Simulation summary

Mo [Im-3m], in tension along [111], other stresses relaxed
functional: DFT-r2SCAN
spacing of the Mo-Mo neighbours stretched most by the load at 0% strain in tension: 2.729 angstrom
spacing of the Mo-Mo neighbours stretched most by the load at 1% strain in tension: 2.756 angstrom
spacing of the Mo-Mo neighbours stretched most by the load at 2.5% strain in tension: 2.797 angstrom
spacing of the Mo-Mo neighbours stretched most by the load at 5% strain in tension: 2.866 angstrom
spacing of the Mo-Mo neighbours stretched most by the load at 7.5% strain in tension: 2.934 angstrom
spacing of the Mo-Mo neighbours stretched most by the load at 10% strain in tension: 3.002 angstrom